Computed values

DFT (r2SCAN) predicts that HfTa2B4 (Immm) has a formation energy of -0.9 eV/atom. DFT (r2SCAN) predicts that In7Ir2Zr (I4/mmm, No. 139) has a formation energy of -0.3 eV/atom. DFT (r2SCAN) predicts that AlCuO4Si (I-4, No. 82) has a formation energy of -2.5 eV/atom. DFT (r2SCAN) predicts that Al4Fe (Im-3m, No. 229) has a formation energy of 0.0 eV/atom. hybrid DFT (HSE06) predicts that chalcopyrite AlCuSe2 (I-42d, No. 122) has a formation energy of -0.8 eV/atom. DFT (LDA) gives C4Hf5Ta (C2/m, No. 12) a formation energy of -0.8 eV/atom. DFT (r2SCAN) gives CdBeGe2N4 (I-4) a formation energy of -0.3 eV/atom. DFT (r2SCAN) predicts that CaGeZn (P63/mmc, No. 194) has a formation energy of -0.6 eV/atom. DFT (r2SCAN) predicts that N5Ti6 (C2/m, No. 12) has a formation energy of -1.9 eV/atom. DFT (r2SCAN) gives Ca3Cu2Zn3 (Cmcm, No. 63) a formation energy of -0.2 eV/atom. optB86b-vdW predicts that Ca2CdN2 (I4/mmm, No. 139) has a formation energy of -0.7 eV/atom. r2SCAN+rVV10 gives AsCsFe (P4/nmm, No. 129) a formation energy of -0.4 eV/atom. HSE06+D3 gives O40PbPd8Se15 (P1, No. 1) a formation energy of -0.6 eV/atom. DFT (r2SCAN) gives CaSe6Te2Zr4 (C2/m, No. 12) a formation energy of -1.6 eV/atom. r2SCAN+rVV10 predicts that In2Mg3Se6 (R-3m, No. 166) has a formation energy of -1.1 eV/atom. r2SCANh gives ScCd8Ga7P8S8 (P1) a formation energy of -0.7 eV/atom.